## In2AlSb3 [I-4m2], +0.5% biaxial strain in the (001) plane
r2SCAN results
lowest optical phonon at the zone centre (negative if imaginary): 42.24 cm⁻¹